Ru6CuIr2Co6 in Cm by GGA-PBEsol (remark: not the ground state) => mean distance from Ir to its 12 nearest neighbours 2.613 Å, mean distance from Cu to its 12 nearest neighbours 2.618 Å
Ti4CoIr3Ge4 in Pm by r²SCAN => mean distance from Ir to its 12 nearest neighbours 2.755 Å, mean distance from Co to its 12 nearest neighbours 2.716 Å